Simulation summary

Within r2SCAN, CuP15 [P21/c] (nonmagnetic calculation) is found to have a V/N of 23 Å³/atom.

Within r2SCAN, a Va_Zr (q = 0) center in Zr13Pd10Cu3Sn13 [P1] (zirconium-rich environment) is found to have an E_f of 0.5 eV.

A (112)-oriented surface of BaMg2AsN [Cmcm] was studied in r2SCAN (remark: on (112), N next to Mg, H to Ba, Mg and N), where its r2SCAN E_act for NH3_ads dissociation equals 0.19 eV and its NH3 dissociation TS energy (r2SCAN) equals -0.68 eV.

Within r2SCAN, ScSn3 [Cmcm] is found to have a total magnetic moment per atom of 0.0 μ_B/atom.

Ni2Te [P-3m1] was studied in r2SCAN, where its bulk modulus B0 equals 44 GPa.

Al3SbP2 [Cc] was studied in r²SCAN+rVV10, where its minimum swap energy ΔE_swap over pairs of unlike atoms equals 3.40 eV.

Within r2SCAN, the (1-10) surface of LaY6MoSi8O28 [P1] is found to have a surface formation energy of 1.1 J m-2.

Si6N7 [P6/m] was studied in r2SCAN, where its enthalpy of formation equals -1.0 eV atom⁻¹.